Calculated properties

At the DFT-LDA level, perovskite SrTiO3 with 1 Sr replaced by Ba in a supercell of 4 formula units ((001) film clamped to the lattice of SrVO3, space group Cmm2) (remark: not checked against measurements; for one orientation of the dopants) shows a strain energy relative to the stress-free cell of 87.8 meV per formula unit, a mean in-plane stress (positive if tensile) of -9.0 GPa and an imposed biaxial strain (positive if tensile) of -2.66 %.

According to r²SCAN+rVV10, perovskite SrTiO3 with 4 Sr replaced by Ca in a supercell of 8 formula units (one quasi-random cell, (001) film at 0% biaxial strain, space group Pm) (remark: not checked against measurements; the perovskite cell's tilts and polarity may come from its cation order; for one orientation of the dopants) has a strain energy relative to the stress-free cell of 3.7 meV per formula unit.

According to GGA-PBEsol, SrTiO3 (perovskite) ((111)-oriented film under +3% biaxial strain, space group Cc) (remark: not checked against measurements) has a strain energy relative to the stress-free cell of 97.3 meV per formula unit and a mean in-plane stress (positive if tensile) of 8.3 GPa.

According to GGA-PBEsol, the Ruddlesden-Popper phase Sr2TiO4 (I4/mmm film in (001) orientation, strained +0.5% along both in-plane directions) (remark: not checked against measurements) has a strain energy relative to the stress-free cell of 3.9 meV per formula unit and a mean in-plane stress (positive if tensile) of 1.3 GPa.

At the DFT-LDA level, rutile-phase TiO2 (C2/m film in (111) orientation, strained -1% along both in-plane directions) (remark: not checked against measurements) shows a strain energy relative to the stress-free cell of 8.3 meV per formula unit and a mean in-plane stress (positive if tensile) of -4.6 GPa.

At the r²SCAN+rVV10 level, Sn-doped rutile TiO2 (1 Sn replacing Ti in 8 formula units) (monoclinic Cm structure, constrained to the MoO2 lattice in the (110) film plane) (remark: not checked against measurements) shows a strain energy relative to the stress-free cell of 215.0 meV per formula unit, a mean in-plane stress (positive if tensile) of -12.1 GPa, a strain imposed on the film's plane through the basal lattice constant (positive if tensile) of 5.17 % and a strain imposed on the film's plane through lattice constant c (positive if tensile) of -6.78 %.

At the GGA-PBEsol level, SrZrO3 (perovskite) (0% biaxial strain in the (111) film plane, Pnma symmetry) (remark: not checked against measurements) shows a strain energy relative to the stress-free cell of 0.7 meV per formula unit and a mean in-plane stress (positive if tensile) of 0.5 GPa.

According to r²SCAN+rVV10, rocksalt MgO (I4/mmm film in (001) orientation, strained -1% along both in-plane directions) (remark: not checked against measurements) has a strain energy relative to the stress-free cell of 4.3 meV per formula unit and a mean in-plane stress (positive if tensile) of -3.9 GPa.

At the r²SCAN+rVV10 level, the Ruddlesden-Popper phase Ba3Ti2O7 ((001) film at +2% biaxial strain, space group Fmm2) (remark: not checked against measurements) shows a strain energy relative to the stress-free cell of 67.7 meV per formula unit and a mean in-plane stress (positive if tensile) of 2.9 GPa.

At the DFT-LDA level, perovskite GdScO3 ((001) film at +2% biaxial strain, space group P21/m) (remark: not checked against measurements) shows a strain energy relative to the stress-free cell of 44.5 meV per formula unit and a mean in-plane stress (positive if tensile) of 5.8 GPa.

At the DFT-LDA level, rutile TiO2 codoped with 1 Al_Ti and 1 Ta_Ti per 8 f.u. (most stable configuration found, (101)-oriented film pseudomorphic on SnO2, P1 symmetry) (remark: not checked against measurements; for one orientation of the dopants) shows a strain energy relative to the stress-free cell of 136.7 meV per formula unit, a mean in-plane stress (positive if tensile) of 13.2 GPa, a strain imposed on the film's plane through the basal lattice constant (positive if tensile) of 3.82 % and a strain imposed on the film's plane through lattice constant c (positive if tensile) of 8.99 %.

According to GGA-PBEsol, rutile-phase TiO2 ((001) epi layer, imposed strain = 50% of the fully clamped value on IrO2, sp. gr. P42/mnm) (remark: not checked against measurements) has a strain energy relative to the stress-free cell of 12.1 meV per formula unit, a mean in-plane stress (positive if tensile) of -4.9 GPa and an imposed biaxial strain (positive if tensile) of -1.31 %.

At the DFT-LDA level, Mg-doped rutile TiO2 with 1 Mg replacing Ti and 1 O vacancy per 8 formula units (most stable candidate in the search, 0% biaxially strained (110) layer with monoclinic Cm symmetry) (remark: not checked against measurements; for one orientation of the dopants) shows a strain energy relative to the stress-free cell of 0.0 meV per formula unit and a mean in-plane stress (positive if tensile) of 0.0 GPa.

At the GGA-PBEsol level, rutile TiO2 with 1 Al for Ti and 1 interstitial H in 8 formula units (lowest arrangement found, (110) film clamped to the lattice of RuO2, space group P1) (remark: not checked against measurements) shows a strain energy relative to the stress-free cell of 85.5 meV per formula unit, a mean in-plane stress (positive if tensile) of 4.0 GPa, a strain imposed on the film's plane through the basal lattice constant (positive if tensile) of -2.63 % and a strain imposed on the film's plane through lattice constant c (positive if tensile) of 5.41 %.

According to DFT-LDA, rutile TiO2 with 2 Al for Ti and 1 O vacancy in 16 formula units (lowest arrangement found, (110) film clamped to the lattice of RuO2, space group Cm) (remark: not checked against measurements; the rutile cell can't hold a distortion that may lower it; for one orientation of the dopants) has a strain energy relative to the stress-free cell of 92.2 meV per formula unit, a mean in-plane stress (positive if tensile) of 6.3 GPa, a strain imposed on the film's plane through the basal lattice constant (positive if tensile) of -2.33 % and a strain imposed on the film's plane through lattice constant c (positive if tensile) of 5.67 %.

According to DFT-LDA, the Ruddlesden-Popper phase Sr2TiO4 ((001) film coherently strained to SrVO3, space group I4/mmm) (remark: not checked against measurements) has a strain energy relative to the stress-free cell of 42.0 meV per formula unit, a mean in-plane stress (positive if tensile) of -5.1 GPa and an imposed biaxial strain (positive if tensile) of -1.52 %.